Calculated properties

Ba3HfSn2O9 (P4/mmm, no. 123) by DFT-r2SCAN -> volume 14.2 Å³/atom
WTa5N6 (C2/m, no. 12) by MACE-MPA-0 (machine-learned potential) -> energy of formation -0.87 eV/atom
Ti2VTa2C5 (R-3m), -1.5% biaxial strain in the (0001) plane by MS2 -> density of states within about 0.2 eV of the Fermi level 0.309 states/eV per atom
Pb3SnO (Pm-3m, no. 221) by MACE-MPA-0 (machine-learned potential) -> shear modulus (Hill average) 17.32 GPa, Young's modulus (Hill average) 47.68 GPa, elastic constant C11 98.33 GPa, elastic constant C12 47.21 GPa, elastic constant C44 13.29 GPa
Co4HfZrSi4 (Cmmm, no. 65), P = 10 GPa by DFT-PBE -> volume 12.9 Å³/atom
In3P2As (I-4m2, no. 119) by DFT-PBEsol -> lowest optical phonon at the zone centre (negative if imaginary) 50.46 cm⁻¹
Cu4TiS4 (I-42m, no. 121), ε_biax = -4.5% in the (001) plane, all other strains zero by DFT-PBEsol (remark: doubtful) -> hole mass (harmonic mean over directions) 1.261 m_e
AlIn2N3 (P-3m1, no. 164), in the unit cell of AlSc2N3 by DFT (LDA) -> lowest optical phonon at the zone centre (negative if imaginary) 138.1 cm⁻¹
Y2HfTiO7 (Cm), +1% biaxial strain in the (100) plane by DFT-PBEsol -> theoretical smallest direct gap 4.304 eV
PbTiO2S (P4/mmm, no. 123), P = 7.5 GPa by DFT-PBEsol -> lowest optical phonon at the zone centre (negative if imaginary) -206.7 cm⁻¹
ordered Sn0.5Ge0.5O (Cmc2_1, no. 36) by DFT (LDA) (remark: doubtful: it includes the strain energy of another functional's geometry) -> energy of formation -1.31 eV/atom
rock salt TaC by DFT-PBE -> density of states within about 0.2 eV of the Fermi level 0.319 states/eV per atom, mean Fermi velocity 9.500 10⁵ m/s
HfZrSiGe (Pmma) by DFT-PBE -> bulk modulus 113 GPa
TiN, +1.2% biaxial strain parallel to (001) by revPBE -> density of states within about 0.2 eV of the Fermi level 0.437 states/eV per atom, mean Fermi velocity 6.865 10⁵ m/s
Sr2FeVO6 (P4/mmm), on the lattice of Ca2FeVO6 by DFT-PBE -> net moment 0.25 μB/atom
Ga2PN (P-4m2, no. 115) by r²SCAN+D4 -> volume 15.2 Å³/atom